Calculated properties

Calculations on Al-precovered Rh(111) (11.9 Al per nm²) with adsorbed Al(CH$_{3}$)$_{3}$ (surface cell area 1.01 nm²) with rev-vdW-DF2 (remark: this method missed its lab check on clean surfaces; an adsorbed state may be short-lived; the search may have missed a lower arrangement of the layer) yield an adsorption energy (negative if bound) of -0.59 eV.

Calculations on Ru(tmm)(CO)3 adsorbed on Ru(10-15) precovered with 8.9 NH per nm² (1.69 nm² cell, tmm: trimethylenemethane) with optB88-vdW//rev-vdW-DF2 (remark: the same calculation in rev-vdW-DF2 missed its lab check on clean surfaces) yield an adsorption energy (negative if bound) of -1.84 eV.